Simulation summary

Formula & Symmetry & Theory & E$_{form}$ [eV atom⁻¹] \\
\hline
orthorhombic Na$_3$TcCl$_8$ & C222 & r2SCAN+rVV10 & -1.4 \\
Li4Ti3V5O16 & P1 & r2SCAN+U & -2.7 \\
tetragonal Zr$_5$MnFe$_4$ & P4/mmm & r2SCAN & 0.0 \\
orthorhombic SrMg$_4$Cu & Pmma & r2SCAN & -0.1 \\
tetragonal BaCo$_2$Ge$_2$ & I4/mmm & r2SCAN & -0.3 \\
cubic Ni$_{21}$InB$_{20}$ & Pm$\bar{3}$m & r2SCAN & -0.2 \\
rhombohedral Cs$_4$Sc$_3$PaSe$_8$ & R$\bar{3}$m & r2SCAN+rVV10 & -1.8 \\
Ca2Ni3RuP4 & P-4m2 & r2SCAN & -0.9 \\
UCd2Tl3Te6 & C2/m & r2SCAN+rVV10 & -0.5 \\
YWFe11 & Imm2 & r2SCAN & 0.1 \\
rhombohedral WCr$_7$ & R$\bar{3}$m & r2SCAN & 0.1 \\
monoclinic Ag$_4$Br$_3$F$_2$ & C2/c & r2SCAN & -0.7 \\
tetragonal Nb$_3$Cu$_2$ & I4/mmm & r2SCAN & 0.0 \\
tetragonal Li$_7$CrN$_4$ & P4$_2$/nmc & r2SCAN & -0.7 \\
orthorhombic Y$_2$RhB$_{10}$ & Pbam & r2SCAN & -0.6 \\
monoclinic Ca$_2$Co$_2$Si$_2$C & C2/m & r2SCAN & -0.4 \\
monoclinic NaZnUN$_3$ & P2$_1$/m & r2SCAN & -0.8 \\
NaMnVSe3 & P21/m & r2SCAN & -1.0 \\
rhombohedral KAuF$_6$ & R$\bar{3}$m & r2SCAN & -1.7 \\
UBa2LiTe5 & Cmc21 & r2SCAN+rVV10 & -1.4 \\
rhombohedral Rb$_4$Sm$_3$NpS$_8$ & R$\bar{3}$m & r2SCAN+rVV10 & -2.1 \\
tetragonal Ba$_2$MgAu$_3$As$_4$ & P$\bar{4}$m2 & r2SCAN & -0.7 \\
monoclinic PdAuO$_2$ & C2/m & r2SCAN & -0.3 \\
orthorhombic CaHf$_2$ZrN$_4$ & Imma & r2SCAN & -1.9 \\
monoclinic CsCN$_3$O$_6$ & P2$_1$/c & r2SCAN & -0.4 \\
half-Heusler YAuSn & F-43m & r2SCAN & -1.0 \\
tetragonal CaNiRuP$_2$ & I$\bar{4}$m2 & r2SCAN & -0.9 \\
orthorhombic Rb$_4$U$_3$O$_{10}$ & Cmmm & r2SCAN+U & -3.0 \\
tetragonal KGdTa$_2$O$_7$ & P4/mmm & r2SCAN & -3.1 \\
monoclinic Rb$_2$Pd$_3$P$_2$ & C2 & r2SCAN+rVV10 & -0.5 \\
orthorhombic CaYAgTeSe$_2$ & Cmcm & r2SCAN+rVV10 & -1.5 \\
orthorhombic YNi$_2$Al$_3$ & Cmcm & r2SCAN & -0.6 \\